We ran optB88-vdW on W10O29 (P2/m) and found that its formation enthalpy is -2.4 eV/atom. When W10O29 (P2/m) is measured, the formation enthalpy is -16200 kJ/mol for W20O58 (monoclinic).